Computed values

cubic RuAl (ruthenium aluminide) [Pm-3m], uniaxial deformation normal to the (111) planes, Poisson effect suppressed | RPBE (remark: past the first instability in r2SCAN) | true tensile stress (at 36% tensile strain) 28.3 GPa | true tensile stress (at 39% tensile strain) 28.1 GPa | true tensile stress (at 42% tensile strain) 28.0 GPa | true tensile stress (at 45% tensile strain) 27.8 GPa | true tensile stress (at 48% tensile strain) 27.6 GPa
elementary step AlH3* + CoCl2* → AlH3Cl* + CoCl* on Al/Co-terminated CoAl(110) | optB88-vdW//rev-vdW-DF2 (remark: the same calculation in rev-vdW-DF2 missed its lab check; the program warned about an electronic state; only an estimate, as no saddle converged; the top lies below the separated reactants or products) | activation barrier from the separately adsorbed reactants -0.17 eV
hafnium substituting for aluminum at the 180-degree domain wall on (21-30) in wurtzite AlN, IDB* wall with kinks 2½ cells apart that move as it steps, under +2% biaxial strain transverse to the polar axis, one defect of charge +1 per 82 Å² of wall | LDA on r2SCAN+rVV10 geometries (remark: not checked against measurements; uncorrected for its images' field, which can attract the wall) | barrier for the wall to step through the defect (easier direction) 0.537 eV | barrier for the wall to step through the defect (harder direction) 0.543 eV | highest overall climb for the wall to pass the defect (easier direction) 0.900 eV | highest overall climb for the wall to pass the defect (harder direction) 0.915 eV
gas-phase reaction Se(NHMe)2 → Se(NHMe) + NHMe | ωB97M-V//PBE0-D3(BJ) (remark: not checked against measurements) | bond dissociation enthalpy at 298 K 207.0 kJ/mol | Gibbs energy of reaction at 298 K and 1 bar 151 kJ/mol | Gibbs energy of reaction at 500 K and 1 bar 113 kJ/mol | Gibbs energy of reaction at 700 K and 1 bar 75 kJ/mol
normal spinel magnesium aluminate, La-for-Al substitution | DFT-r2SCAN (remark: this charge state isn't settled) | Bader charge of the La atom (defect charge -1) 1.59 e
clean (110) facet of Mo, reaction Hf(NEtMe)4 → C12H31HfN4* + H* (by C-H scission; Hf(NEtMe)4 = tetrakis(ethylmethylamido)hafnium), A = 1.12 nm² per cell | r2SCAN+rVV10 (remark: not checked against measurements) | reaction energy (from the separated reactants to the adsorbed products) -4.16 eV
cubic scandia, Ti-for-Sc substitution, Wyckoff 8a site, 6-fold coordinated by O, mean neighbour distance 2.12 Å | DD-RSH-CAM (remark: less sure for a partly filled d or f shell; the host's gap may be too wide; this method missed its lab check) | transition level above valence band (+1/0) 4.26 eV | transition level below conduction band (+1/0) 3.01 eV | transition level above valence band (0/-1) 6.29 eV | transition level below conduction band (0/-1) 0.98 eV
the reaction Ru(chd)(CO)3* → Ru(chd)(CO)2* + CO* on Ru(0001), chd: 1,3-cyclohexadiene | harmonic transition-state theory on RPBE//rev-vdW-DF2 | log10 of the forward rate constant in s⁻¹ (200 °C) 11.6 | log10 of the forward rate constant in s⁻¹ (300 °C) 11.9 | log10 of the forward rate constant in s⁻¹ (400 °C) 12.1 | log10 of the backward rate constant in s⁻¹ (300 °C, per site at unit coverages) 3.6 | log10 of the reaction probability per collision from the gas (300 °C) 0.0
P42/nmc tetragonal ZrO2, Ga on 6.25% of cation sites, compensating O vacancies on 1.56% of O sites, lattice-matched to the polar phase's (111) plane under -3% biaxial strain, own minimum-energy orientation, cation disorder from a single Zr30Ga2O63 SQS | DFT-r2SCAN (remark: not checked against measurements; the tetragonal cell is distorted, and is tetragonal only on average) | shortest edge of the pseudocubic cell 5.088 Å | middle edge of the pseudocubic cell 5.098 Å | longest edge of the pseudocubic cell 5.297 Å
HCO adsorbed on CH2CHCH2-precovered Rh(111) with 3.0 CH2CHCH2 per nm², in-plane cell area 1.01 nm² | optB88-vdW//rev-vdW-DF2 (remark: the same calculation in rev-vdW-DF2 missed its lab check on clean surfaces) | formation energy (against CH4(g), H2O(g) and H2(g)) 1.12 eV
gaseous Sb(SiH3)3 | PBE0-D3(BJ) | dipole moment 0.07 D | HOMO energy -7.13 eV | theoretical HOMO-LUMO gap 6.39 eV | zero-point energy 195.0 kJ/mol | standard entropy at 298 K 411 J/(mol K) | harmonic wavenumber of the strongest infrared band 844 cm-1
near-interface V_O at the 4H-SiC(11-20)/SiO2 interface, 1.7 Å into the amorphous SiO2 from interface 2, at a site bonded to 2 Si, Fermi level at the VBM of 4H-SiC, against O2 molecules | DFT-r2SCAN (remark: one site in one model; not checked against measurements) | formation energy (charge 0) 5.71 eV | formation energy (charge -1) 8.64 eV
gaseous OsO⁻, quartet, anion of: osmium monoxide | ωB97X-D3(BJ) | Os-O distance 1.721 Å
gas-phase dissociative ionization e⁻ + HNMe2 → CH2NHMe + H⁺ + 2 e⁻, parent molecule: dimethylamine | PBE0-D3(BJ)//ωB97X-D3(BJ) | thermochemical threshold energy at 0 K 17.37 eV
hydroxylated bixbyite Y2O3(111) substrate with 3.1 × 10¹⁴ bridging OH groups/cm², O atom (in ClMoO2; bonded to Mo, and to Y of the surface; one of 2 alike) of the adsorbed product of the step O-H* + MoO2Cl2 → O-MoO2Cl* + HCl, areal coverage of 0.52 per square nanometer | r2SCAN ΔSCF on r2SCAN+rVV10 geometries (remark: not checked against measurements; the product may have lower forms; less sure, as electrons probably drifted into a level that the hole pulls down) | core-level O 1s binding-energy shift (relative to O bonded to Mo in gaseous MoO2Cl2) -2.66 eV | final-state (screening) part of the O 1s shift (relative to O bonded to Mo in gaseous MoO2Cl2) -1.24 eV
amorphous Ta2O5 with 4.7 OH per nm², reaction O-H* + Hf(OtBu)4 → O-Hf(OtBu)3* + tBuOH (Hf(OtBu)4 = tetrakis(tert-butoxo)hafnium), 1.27 nm² cell | ωB97M-V//r2SCAN+rVV10 (remark: not checked against measurements; one patch of a glass that a learned potential made; the slab has a lower form) | reaction energy (from the separated reactants to the adsorbed products) -2.44 eV | reaction energy (from the separated reactants to the separated products) -1.35 eV | desorption energy of the gaseous product 1.09 eV